Relaxed structures from a DFT study of interstitial N at the Σ11 (113)[1-10] symmetric tilt grain boundary in fluorite NiSi2

They can include metastable forms and reference structures, such as a clean host or a free molecule. Learned potentials proposed many of the starting structures, and made any amorphous part.

A periodic cell (1 N, 42 Ni and 84 Si atoms), relaxed in r2SCAN with the first 21 atoms held:
127
Lattice="5.7128 -6.3158 0 5.7128 6.3158 0 0 0 23.3645" pbc="T T T"
Si 3.197 -3.366 0
Si 7.006 -3.366 0
Si 5.135 -1.866 0
Si 8.944 -1.866 0
Ni 1.745 0.496 0
Ni 5.553 0.496 0
Ni 9.362 0.496 0
Si 5.102 2.95 0
Si 7.039 4.45 0
Si 3.672 -0.09 1.33
Si 7.48 -0.09 1.33
Si 11.289 -0.09 1.33
Ni 3.865 -2.356 1.942
Ni 7.674 -2.356 1.942
Ni 5.769 3.96 1.942
Ni 3.865 -2.356 21.422
Ni 7.674 -2.356 21.422
Ni 5.769 3.96 21.422
Si 3.672 -0.09 22.034
Si 7.48 -0.09 22.034
Si 11.289 -0.09 22.034
Si 1.875 1.624 2.085
Si 5.674 1.625 2.081
Si 9.49 1.624 2.083
Si 5.744 -2.879 3.051
Si 3.841 3.435 3.052
Si 7.646 3.44 3.055
Ni 5.708 -5.231 3.344
Ni 7.6 1.082 3.332
Ni 3.799 1.09 3.351
Si 3.805 -1.179 3.852
Si 7.617 -1.183 3.852
Si 5.714 5.132 3.857
Si 9.512 0.525 4.537
Si 1.903 0.539 4.564
Si 5.713 0.539 4.561
Ni 1.905 -1.706 5.137
Ni 5.713 -1.713 5.129
Ni 9.528 -1.725 5.131
Si 5.717 -4.026 5.335
Si 3.817 2.284 5.349
Si 7.612 2.295 5.324
Si 3.811 -2.278 6.303
Si 7.619 -2.284 6.292
Si 5.723 4.025 6.325
Ni 1.909 1.72 6.548
Ni 5.735 1.723 6.537
Ni 9.511 1.712 6.485
Si 1.899 -0.536 7.11
Si 5.724 -0.53 7.092
Si 9.52 -0.54 7.09
Si 5.68 -5.161 7.74
Si 3.843 1.198 7.784
Si 7.642 1.164 7.801
Ni 7.619 -1.116 8.317
Ni 3.811 -1.042 8.322
Ni 5.705 5.216 8.342
Si 3.826 -3.396 8.536
Si 7.65 -3.431 8.566
Si 5.768 2.863 8.635
Ni 5.687 -3.971 9.634
Si 1.91 -1.659 9.568
Si 5.7 -1.593 9.552
Si 9.507 -1.611 9.568
Ni 7.741 2.355 9.694
Ni 3.869 2.308 9.777
Si 7.581 0.134 10.346
Si 3.804 0.027 10.382
Si 11.304 0.096 10.358
Si 1.85 1.628 10.758
Ni 1.823 -0.525 11.636
N 7.507 -3.247 11.733
Si 5.831 -2.799 11.675
Ni 5.666 -0.428 11.694
Ni 9.461 -0.445 11.69
Si 7.277 3.304 11.681
Si 3.432 3.579 11.722
Si 5.283 1.894 11.764
Si 9.389 1.836 12.153
Si 5.685 -6.187 13.003
Si 3.704 0.126 13.025
Si 7.555 0.119 13.026
Ni 5.49 -3.937 13.631
Ni 3.891 2.385 13.639
Ni 7.693 2.364 13.705
Si 1.869 -1.609 13.778
Si 5.64 -1.568 13.809
Si 9.516 -1.569 13.826
Si 7.569 -3.435 14.697
Si 5.738 2.908 14.781
Si 3.762 -3.359 14.87
Ni 7.581 -1.082 15.036
Ni 5.7 5.264 15.039
Ni 3.766 -1.03 15.053
Si 5.673 -5.103 15.563
Si 3.786 1.228 15.572
Si 7.594 1.177 15.602
Si 1.873 -0.498 16.271
Si 5.687 -0.512 16.274
Si 9.495 -0.522 16.274
Ni 1.865 1.752 16.814
Ni 5.695 1.738 16.85
Ni 9.49 1.731 16.871
Si 7.599 -2.271 17.036
Si 3.788 -2.251 17.081
Si 5.703 4.051 17.05
Si 5.691 -4.011 18.033
Si 3.776 2.306 18.014
Si 7.587 2.305 18.047
Ni 1.887 -1.693 18.238
Ni 5.699 -1.699 18.236
Ni 9.507 -1.705 18.232
Si 5.695 0.548 18.814
Si 9.5 0.541 18.825
Si 1.878 0.558 18.793
Si 3.792 -1.17 19.517
Si 7.603 -1.177 19.507
Si 5.696 5.142 19.512
Ni 5.691 -5.223 20.029
Ni 3.777 1.097 20.014
Ni 7.589 1.091 20.037
Si 5.741 -2.871 20.31
Si 3.835 3.444 20.306
Si 7.643 3.446 20.314
Si 1.86 1.627 21.28
Si 5.662 1.627 21.28
Si 9.477 1.628 21.283

A periodic cell (42 Ni and 84 Si atoms), relaxed in r2SCAN with the first 21 atoms held:
126
Lattice="5.7128 -6.3158 0 5.7128 6.3158 0 0 0 23.3645" pbc="T T T"
Si 3.197 -3.366 0
Si 7.006 -3.366 0
Si 5.135 -1.866 0
Si 8.944 -1.866 0
Ni 1.745 0.496 0
Ni 5.553 0.496 0
Ni 9.362 0.496 0
Si 5.102 2.95 0
Si 7.039 4.45 0
Si 3.672 -0.09 1.33
Si 7.48 -0.09 1.33
Si 11.289 -0.09 1.33
Ni 3.865 -2.356 1.942
Ni 7.674 -2.356 1.942
Ni 5.769 3.96 1.942
Ni 3.865 -2.356 21.422
Ni 7.674 -2.356 21.422
Ni 5.769 3.96 21.422
Si 3.672 -0.09 22.034
Si 7.48 -0.09 22.034
Si 11.289 -0.09 22.034
Si 1.877 1.622 2.091
Si 5.68 1.623 2.089
Si 9.491 1.623 2.092
Si 5.745 -2.885 3.06
Si 3.841 3.432 3.061
Si 7.648 3.436 3.069
Ni 5.711 -5.239 3.35
Ni 3.808 1.083 3.358
Ni 7.606 1.082 3.355
Si 3.813 -1.189 3.864
Si 7.624 -1.189 3.859
Si 5.721 5.122 3.869
Si 1.91 0.526 4.574
Si 5.717 0.534 4.588
Si 9.523 0.524 4.565
Ni 5.724 -1.723 5.138
Ni 9.533 -1.732 5.142
Ni 1.917 -1.723 5.155
Si 5.728 -4.038 5.349
Si 3.825 2.273 5.363
Si 7.625 2.283 5.362
Si 3.832 -2.291 6.332
Si 7.628 -2.298 6.309
Si 5.724 4.014 6.346
Ni 9.54 1.707 6.529
Ni 1.919 1.696 6.555
Ni 5.734 1.717 6.577
Si 1.908 -0.559 7.132
Si 9.526 -0.554 7.112
Si 5.736 -0.544 7.11
Si 5.708 -5.169 7.8
Si 3.841 1.185 7.831
Si 7.658 1.161 7.828
Ni 3.837 -1.065 8.336
Ni 7.624 -1.118 8.334
Ni 5.699 5.189 8.355
Si 3.889 -3.414 8.603
Si 7.668 -3.445 8.573
Si 5.75 2.844 8.692
Si 1.921 -1.671 9.569
Si 5.733 -1.616 9.622
Si 9.487 -1.637 9.63
Ni 5.783 -3.965 9.706
Ni 7.765 2.358 9.715
Ni 3.81 2.312 9.838
Si 7.588 0.155 10.349
Si 3.825 -0.015 10.391
Si 11.306 0.041 10.36
Si 1.846 1.551 10.901
Si 6.307 -2.834 11.701
Si 8.772 -2.812 11.742
Ni 1.834 -0.592 11.656
Ni 9.432 -0.451 11.702
Ni 5.712 -0.39 11.706
Si 7.24 3.301 11.691
Si 5.239 1.94 11.759
Si 9.328 1.849 12.132
Si 5.672 -6.212 12.98
Si 3.732 0.091 13.012
Si 7.558 0.156 13.04
Ni 5.529 -3.919 13.531
Ni 3.81 2.392 13.587
Ni 7.66 2.379 13.719
Si 1.868 -1.611 13.788
Si 5.648 -1.575 13.775
Si 9.511 -1.58 13.792
Si 7.545 -3.435 14.66
Si 5.685 2.906 14.741
Si 3.788 -3.367 14.81
Ni 7.578 -1.089 15.027
Ni 5.693 5.268 15.035
Ni 3.774 -1.038 15.052
Si 5.662 -5.093 15.501
Si 3.771 1.226 15.536
Si 7.581 1.174 15.59
Si 1.869 -0.507 16.26
Si 5.686 -0.514 16.263
Si 9.49 -0.525 16.255
Ni 1.849 1.748 16.783
Ni 5.673 1.74 16.827
Ni 9.493 1.733 16.836
Si 7.594 -2.277 17.026
Si 5.695 4.051 17.031
Si 3.791 -2.259 17.057
Si 5.684 -4.015 18.016
Si 3.76 2.303 17.997
Si 7.581 2.301 18.02
Ni 1.888 -1.703 18.226
Ni 5.698 -1.703 18.228
Ni 9.504 -1.707 18.221
Si 5.686 0.548 18.796
Si 9.5 0.543 18.801
Si 1.872 0.553 18.771
Si 3.791 -1.174 19.509
Si 7.602 -1.18 19.503
Si 5.693 5.136 19.504
Ni 5.688 -5.227 20.018
Ni 3.769 1.095 20.003
Ni 7.587 1.09 20.019
Si 5.739 -2.874 20.303
Si 3.831 3.444 20.299
Si 7.641 3.445 20.303
Si 1.856 1.625 21.276
Si 5.66 1.626 21.271
Si 9.475 1.627 21.275

A slab (1 N, 42 Ni and 84 Si atoms), relaxed in r2SCAN with the first 21 atoms held:
127
Lattice="5.7128 -6.3158 0 5.7128 6.3158 0 0 0 35.05" pbc="T T F"
Ni 3.911 -2.376 16.39
Ni 7.72 -2.376 16.39
Ni 5.816 3.94 16.39
Si 3.719 -0.104 16.989
Si 7.528 -0.104 16.989
Si 5.624 6.212 16.989
Si 3.239 -3.394 18.323
Si 7.047 -3.394 18.323
Si 5.179 -1.893 18.329
Si 8.988 -1.893 18.329
Ni 1.791 0.472 18.328
Ni 5.599 0.472 18.328
Ni 9.408 0.472 18.328
Si 5.143 2.922 18.323
Si 7.084 4.423 18.329
Si 3.718 -0.099 19.673
Si 7.527 -0.099 19.673
Si 5.623 6.217 19.673
Ni 3.9 -2.373 20.252
Ni 7.709 -2.373 20.252
Ni 5.804 3.943 20.252
N 7.601 -3.4 6.191
Si 3.499 3.658 6.441
Si 5.974 -2.692 6.463
Si 7.642 3.416 6.509
Ni 5.801 -0.456 6.919
Ni 9.483 -0.439 6.912
Ni 1.926 -0.624 6.961
Si 5.773 1.853 7.111
Si 9.558 1.875 7.066
Si 1.928 1.631 7.384
Si 5.708 -6.27 7.91
Si 3.865 0.047 7.901
Si 7.646 0.095 8.023
Ni 5.723 -3.973 8.537
Ni 3.864 2.356 8.495
Ni 7.662 2.325 8.633
Si 5.773 -1.664 8.828
Si 9.53 -1.656 8.822
Si 1.938 -1.721 8.865
Si 3.853 -3.406 9.696
Si 7.654 -3.409 9.676
Si 5.735 2.908 9.679
Ni 3.856 -1.082 10.028
Ni 5.736 5.223 10.036
Ni 7.651 -1.119 10.089
Si 5.726 -5.148 10.481
Si 7.649 1.149 10.528
Si 3.853 1.18 10.458
Si 5.744 -0.555 11.248
Si 9.56 -0.557 11.249
Si 1.94 -0.549 11.218
Ni 1.935 1.722 11.709
Ni 5.733 1.724 11.742
Ni 9.553 1.721 11.756
Si 3.854 -2.286 12.028
Si 5.749 4.027 12.032
Si 7.658 -2.298 12.064
Si 5.747 -4.036 12.953
Si 3.831 2.281 12.951
Si 7.642 2.284 12.957
Ni 1.946 -1.723 13.199
Ni 5.749 -1.731 13.223
Ni 9.566 -1.731 13.224
Si 1.935 0.533 13.719
Si 5.738 0.532 13.732
Si 9.552 0.53 13.74
Si 3.841 -1.199 14.48
Si 7.654 -1.197 14.482
Si 5.756 5.117 14.48
Ni 5.743 -5.24 14.955
Ni 3.826 1.076 14.954
Ni 7.636 1.078 14.96
Si 5.789 -2.896 15.277
Si 3.883 3.419 15.278
Si 7.691 3.427 15.267
Si 1.907 1.608 16.234
Si 5.711 1.606 16.233
Si 9.525 1.607 16.232
Si 1.895 1.614 20.426
Si 5.703 1.613 20.426
Si 9.513 1.614 20.426
Si 5.775 -2.888 21.382
Si 3.871 3.428 21.382
Si 7.679 3.428 21.381
Ni 5.724 -5.226 21.699
Ni 3.819 1.089 21.699
Ni 7.628 1.089 21.698
Si 3.832 -1.188 22.164
Si 7.641 -1.188 22.164
Si 5.736 5.128 22.164
Si 1.921 0.549 22.94
Si 5.729 0.549 22.939
Si 9.539 0.549 22.938
Ni 1.93 -1.716 23.413
Ni 5.739 -1.715 23.413
Ni 9.547 -1.715 23.413
Si 5.727 -4.015 23.711
Si 3.822 2.301 23.711
Si 7.631 2.301 23.711
Si 3.834 -2.264 24.615
Si 7.643 -2.264 24.616
Si 5.738 4.051 24.615
Ni 1.918 1.76 24.918
Ni 5.726 1.76 24.917
Ni 9.535 1.76 24.917
Si 1.93 -0.528 25.398
Si 5.739 -0.529 25.398
Si 9.547 -0.529 25.398
Si 5.728 -5.103 26.184
Si 3.824 1.213 26.184
Si 7.632 1.213 26.184
Ni 3.834 -1.062 26.527
Ni 7.643 -1.061 26.528
Ni 5.738 5.254 26.526
Si 3.832 -3.352 27.044
Si 7.64 -3.352 27.044
Si 5.736 2.964 27.044
Si 1.925 -1.543 27.977
Si 5.733 -1.544 27.978
Si 9.543 -1.544 27.977
Ni 5.735 -3.907 28.074
Ni 3.832 2.409 28.074
Ni 7.64 2.41 28.074
Si 5.739 -6.202 28.562
Si 3.835 0.114 28.562
Si 7.644 0.115 28.562
